First-principles data

* non-crystalline In–Ga–Zn oxide with [In]:[Ga]:[Zn] = 3:2:1, O atom (bonded to 1 Ga and 2 Zn; 3.09 Å from the defect) at an O vacancy (charge +2; the missing O was bonded to 3 In and 1 Zn; nearest metals In at 2.3 Å, In at 2.3 Å, Zn at 2.5 Å, In at 2.5 Å and Ga at 3.4 Å): LAK on r2SCAN geometries (remark: such values missed their lab check; a learned potential made the glass; includes a lasting rearrangement of the glass) ¹⁷O NMR quadrupolar coupling parameter C_Q 5.18 MHz
* non-crystalline In–Ga–Zn oxide with [In]:[Ga]:[Zn] = 3:1:1, O atom (bonded to 4 In; 3.23 Å from the defect) at interstitial H (charge -1; as H on metal; nearest metals In at 1.7 Å, Ga at 2.4 Å, Ga at 2.9 Å, In at 2.9 Å and In at 3.2 Å): LAK on r2SCAN geometries (remark: such values missed their lab check; a learned potential made the glass; usually not the lowest form at this charge; the sign means little, as η is near 1) ¹⁷O NMR quadrupolar coupling parameter C_Q 1.61 MHz
* amorphous Ga-Zn-O with Ga:Zn = 1:1, O atom (bonded to 1 Ga and 2 Zn; 3.13 Å from the defect) at interstitial H (charge +1; as a hydroxyl; nearest metals Zn at 2.3 Å, Zn at 2.4 Å, Zn at 2.4 Å, Zn at 2.6 Å and Ga at 3.6 Å): LAK on r2SCAN geometries (remark: such values missed their lab check; a learned potential made the glass) ¹⁷O NMR quadrupolar coupling parameter C_Q 4.70 MHz
* amorphous In-Ga-O with In:Ga = 1:2, O atom (bonded to 2 In and 1 Ga; 3.79 Å from the defect) at an O vacancy (charge +2; the missing O was bonded to 3 In and 1 Ga; nearest metals Ga at 2.3 Å, In at 2.3 Å, In at 2.4 Å, In at 2.7 Å and Ga at 2.9 Å): DFT (r2SCAN) (remark: such values missed their lab check; a learned potential made the glass) ¹⁷O NMR quadrupolar coupling parameter C_Q 4.84 MHz, asymmetry parameter η of the electric field gradient tensor 0.67
* amorphous In-Zn-O with In:Zn = 1:5, O atom (bonded to 1 In and 3 Zn at 1.97 to 2.14 Å), defect-free, melt-quenched sample 4: HSE06 on r2SCAN geometries (remark: such values missed their lab check; a learned potential made the glass) ¹⁷O NMR quadrupolar coupling parameter C_Q 4.00 MHz
* non-crystalline In–Ga–Zn oxide with [In]:[Ga]:[Zn] = 4:1:1, O atom (bonded to 4 In; 3.10 Å from the defect) at an O vacancy holding one H (charge -1; as H on metal; the missing O was bonded to 3 In; nearest metals In at 2.0 Å, In at 2.1 Å, In at 2.3 Å, In at 3.1 Å and In at 3.3 Å): LAK on r2SCAN geometries (remark: such values missed their lab check; a learned potential made the glass; metals trap two of the electrons, and in HSE06 such forms are almost never as stable as charge +1; includes a lasting rearrangement of the glass) ¹⁷O NMR quadrupolar coupling parameter C_Q 1.35 MHz
* a-InGaZnO4 obtained at a quenching rate of 3 K ps⁻¹, O atom (bonded to 1 In and 3 Zn; 3.44 Å from the defect) at interstitial H (charge +1; as a hydroxyl; nearest metals Ga at 2.3 Å, Ga at 2.6 Å, In at 2.8 Å, Zn at 2.9 Å and In at 3.0 Å): LAK on r2SCAN geometries (remark: such values missed their lab check; a learned potential made the glass; includes a lasting rearrangement of the glass) ¹⁷O NMR quadrupolar coupling parameter C_Q -2.16 MHz
* non-crystalline In–Ga–Zn oxide with [In]:[Ga]:[Zn] = 2:1:3, O atom (bonded to 2 In and 1 Zn; 3.12 Å from the defect) at an O vacancy (charge +2; the missing O was bonded to 2 In and 1 Zn; nearest metals Zn at 2.1 Å, In at 2.4 Å, In at 2.8 Å, Zn at 3.1 Å and Zn at 3.1 Å): LAK on r2SCAN geometries (remark: such values missed their lab check; a learned potential made the glass; includes a lasting rearrangement of the glass) ¹⁷O NMR quadrupolar coupling parameter C_Q 4.83 MHz
* non-crystalline In–Ga–Zn oxide with [In]:[Ga]:[Zn] = 1:4:1, O atom (bonded to 3 Ga; 2.89 Å from the defect) at an O vacancy holding one H (charge +1; as H on metal; the missing O was bonded to 1 In and 2 Ga; nearest metals Ga at 2.1 Å, In at 2.5 Å, Ga at 2.6 Å, Ga at 3.2 Å and Ga at 3.4 Å): LAK on r2SCAN geometries (remark: such values missed their lab check; a learned potential made the glass) ¹⁷O NMR quadrupolar coupling parameter C_Q 4.59 MHz
* amorphous Ga-Zn-O with Ga:Zn = 2:1, O atom (bonded to 2 Ga and 1 Zn; 3.32 Å from the defect) at an O vacancy (charge +2; the missing O was bonded to 2 Ga and 2 Zn; nearest metals Ga at 2.1 Å, Ga at 2.3 Å, Zn at 2.4 Å, Zn at 2.7 Å and Ga at 3.6 Å): LAK on r2SCAN geometries (remark: such values missed their lab check; a learned potential made the glass) ¹⁷O NMR quadrupolar coupling parameter C_Q 4.24 MHz
* In2O3 (amorphous), O atom (bonded to 3 In; 3.24 Å from the defect) at an O vacancy (charge +2; the missing O was bonded to 4 In; nearest metals In at 2.5 Å, In at 2.5 Å, In at 2.5 Å, In at 2.7 Å and In at 3.5 Å): DFT (r2SCAN) (remark: such values missed their lab check; a learned potential made the glass) ¹⁷O NMR quadrupolar coupling parameter C_Q 5.22 MHz, asymmetry parameter η of the electric field gradient tensor 0.77
* amorphous In-Zn-O with In:Zn = 1:1, O atom (bonded to 2 In and 2 Zn; 3.73 Å from the defect) at interstitial H (charge -1; as a hydroxyl; nearest metals Zn at 2.3 Å, Zn at 2.5 Å, In at 2.8 Å, Zn at 3.3 Å and In at 3.3 Å): DFT (r2SCAN) (remark: such values missed their lab check; a learned potential made the glass; it may ionize in a larger cell; metals trap two of the electrons, and in HSE06 such forms are almost never as stable as charge +1) ¹⁷O NMR quadrupolar coupling parameter C_Q -3.02 MHz, asymmetry parameter η of the electric field gradient tensor 0.60